First-principles data

With DFT (r2SCAN), we obtain for the (11-20) InGa3AlP5 surface [R3m] (3.9 Å slab) a surface formation energy of 0.67 J m⁻².
Calculations on Sc5Si3 [P6_3/mcm] with DFT-PBEsol yield an electronic DOS in a window of about ±0.4 eV centered on the Fermi energy of 0.702 states/eV per atom.